DFT results

gas-phase dipolar dissociation e⁻ + C6F12O → CF3CFC(O)CF2CF3⁻ + CF3⁺ + e⁻, parent molecule: perfluoro(2-methyl-3-pentanone) by PBE0-D3(BJ)//ωB97X-D3(BJ) (remark: not checked against measurements) -> thermochemical threshold energy at 0 K 8.93 eV